Q: What does r²SCAN give for Y2Pt (Pnma) (-1% biaxial strain in the (100) plane)?
A: The first-shell Y bond distance (max.) is 3.056 Å and the perpendicular strain ε⊥ along the (100) normal is 1.065 %.

Q: What does r²SCAN give for La3Y2LuO9 (P3m1, trigonal) (-2.25% (10-10) biaxial strain) (remark: doubtful: the result may have an error that comes from the set-up or the analysis)?
A: The first-shell Y bond distance (max.) is 2.696 Å.

Q: What does r²SCAN give for Y2In4O9 (Cm, monoclinic) (+1% (001) biaxial strain)?
A: The first-shell Y bond distance (max.) is 2.527 Å and the perpendicular strain ε⊥ along the (001) normal is -0.738 %.

Task: estimate the HSE result for Y4S3O4 (Amm2, orthorhombic).
Answer: first-shell Y bond distance (max.) 2.297 Å